Simulation summary

Na3POS3 (R3m, No. 160) (compare: structure) was studied in LDA against the same structure, where its ΔE (LDA) relative to the lower-lying structure reported for this attempt equals 15 meV per atom. BaO2H2 (C2, No. 5) (compare: structure) was studied in LDA against the same structure, where its ΔE (LDA) relative to the lower-lying structure reported for this attempt equals 31 meV per atom. β-Li3N (P63/mmc, No. 194) (compare: structure) was studied in LDA against the same structure, where its ΔE (LDA) relative to the lower-lying structure reported for this attempt equals -15 meV per atom. AlPO4 (Cmcm, No. 63) (compare: structure) was studied in LDA against the same structure, where its ΔE (LDA) relative to the lower-lying structure reported for this attempt equals 2 meV per atom.